formula	symmetry	case	theory	calculated VBM–CBM gap [eV]	experiment
AlN	F-43m	-	GW (G0W0@PBEsol)	4.83	band gap = 5.34 eV (zinc blende, indirect)
CeTiS<sub>2</sub> (11-20)	R-3m	5.6 Å thick film	GGA-PBEsol	0.00	-
HP3-silicon disulfide (110)	-	6.0 Å thick film	HSE06@PBE	3.35	-
YTe	P63/mmc	(11-20) surface, 8.5 Å film	GGA-PBE	0.00	bulk YTe (Fm-3m): band gap = 0 eV (a metal, no gap)
ordered InP<sub>0.5</sub>As<sub>0.5</sub> (11-20)	R-3m	7.8 Å thick film	MS2	0.00	-
C (carbon)	Fmmm	two-dimensional structure, 5-layer stack	r²SCAN	0.00	C (graphene): band gap = 0.5 eV (monolayer, film, epitaxial layer periodically bonded to SiC substrate, grown at 1360 C; not free-standing graphene, angle-resolved photoemission)
InAlO<sub>3</sub> (10-10)	P6<sub>3</sub>/mmc	5.6 Å thick film	PBE0@PBE	3.88	-
CsICl<sub>2</sub> (cesium dichloroiodide)	R-3m	(10-10) face, 5.4 Å thick film	GGA-PBEsol	2.02	-